{"formula": "TiZrPbSe6", "sg": "R3", "xc": "optB88-vdW", "density of electronic states g(E) within roughly 0.2 eV on either side of the Fermi level [states/eV per atom]": 0.729}
{"formula": "PdP2O6", "sg": "Pmna", "xc": "HSE06", "theoretical bandgap [eV]": 4.03}